DFT results

compound  symmetry  case  method  result
CuV2O6  P-1  gap: G0W0, wavelength: 193, period: 100, width: 30, height: 150  Meep, on r2SCAN+U with the gap of VASP's G0W0@r2SCAN  wire-grid extinction ratio at 193 nm 29.2 dB; wire-grid transmittance at 193 nm 27 %
CdBeSe$_{2}$  I$\bar{4}$2d  temperature: 300  r2SCAN meta-GGA  lattice thermal conductivity in its best direction at 300 K by the Boltzmann equation in r2SCAN 7.64 W/(m K); mean lattice thermal conductivity with one isotope of each element at 300 K by the Boltzmann equation in r2SCAN 7.38 W/(m K); share of the heat-carrying phonons' scattering that is by four-phonon collisions at 300 K by the Boltzmann equation in r2SCAN 10.5 %; free path beyond which half of the heat is carried at 300 K by the Boltzmann equation in r2SCAN 161.4 nm; lattice thermal conductivity along a at 300 K by the Boltzmann equation in r2SCAN 7.64 W/(m K); lattice thermal conductivity along b at 300 K by the Boltzmann equation in r2SCAN 7.64 W/(m K)